With GGA-PBEsol, we obtain for the (010) surface of TlVO3 (space group Pbcm) (5.5 Å film) a conduction band minimum below the vacuum level of 4.01 eV.